Simulation summary

Q: What does r2SCAN give for Cs3PtO4 (I4/mmm)?
A: The atomic volume is 22.6 Å^3/atom.

Q: What does r2SCAN give for a neutral N interstitial in LaRh2PtB (P4/mmm) (30-atom cell)?
A: The electronic density of states near the Fermi level (within about 0.4 eV) is 0.266 states/eV per atom.

Q: What does r2SCAN give for Hf4CrN5 (R-3m)?
A: The electronic density of states near the Fermi level (within about 0.4 eV) is 0.279 states/eV per atom, the spin polarisation in the vicinity of the Fermi level is -9.56 % and the largest atomic spin magnetic moment is 2.265 Bohr magnetons.

Task: estimate the r2SCAN result for Ir on the Rh site (Ir_Rh) in tetragonal CeRh2Si2 (I4/mmm, tetragonal) (site fraction 1/10) (remark: doubtful: it includes the strain energy of another functional's geometry).
Answer: substitution energy -0.06 eV

Q: What does EAM (force field) give for a (11-20) slab of rhombohedral Fe2Co2Ni (R3m, rhombohedral) (6.2 Å slab)?
A: The surface formation energy is 2.02 J m-2.

Task: estimate the HSE06 result for a (110) slab of cubic ZrCu2Zn (Fm-3m, cubic) (6.5 Å slab).
Answer: computed electronic band gap 0.00 eV

Task: estimate the r2SCAN result for monoclinic Sn3Si2C (Cm, monoclinic).
Answer: crystallographic density D_x 5.449 g/cm^3, average nearest-neighbor distance ⟨d_NN⟩ 2.222 Å, a 15.01 Å, cell parameter along the b axis 3.118 Å, length of lattice vector c 5.969 Å and angle between the a and c axes of the conventional cell 112.2 °

Q: What does PBEsol give for cubic Hf2MnIr (Fm-3m, cubic)?
A: The electronic density of states near the Fermi level (within about 0.4 eV) is 0.368 states/eV per atom.

Q: What does HSE06 give for a (110) slab of L21 MnRh2Al (6.3 Å slab)?
A: The workfunction is 4.64 eV.

Q: What does HSE06 give for the (110) surface of Fr5Br2I3 (C2/m) (15.2 Å film)?
A: The electron affinity is 1.57 eV.

Q: What does r2SCAN give for Cs3Rb2CuSb2 (R-3m)?
A: The ΔE_f is -0.50 eV atom⁻¹.

Q: What does r2SCAN give for a (100) slab of orthorhombic Pb2CdSeTe2 (Imm2, orthorhombic) (8.7 Å slab)?
A: The electron affinity is 4.10 eV.

Q: What does PET-MAD-S 1.6 (machine-learned potential) give for a neutral Hf-on-Zn antisite in HfWZn4 (F-43m) (24-atom cell, from the pure elements)?
A: The E_f is 1.27 eV.

Q: What does TM give for orthorhombic tungsten diphosphide (WP2) (Cmc2_1, orthorhombic)?
A: The electronic density of states near the Fermi level (within about 0.4 eV) is 0.182 states/eV per atom.

Task: estimate the r2SCAN result for a (101) film of NiAu2Zn3 (about 9 Å thick (on the ordered crystal's own axes), with Ag for the outermost Au).
Answer: computed electronic band gap 0.00 eV

Task: estimate the r2SCAN result for a (100) slab of orthorhombic ordered Mg0.75Zn0.25O (Imm2, orthorhombic) (7.0 Å slab).
Answer: computed minimum direct band gap 2.845 eV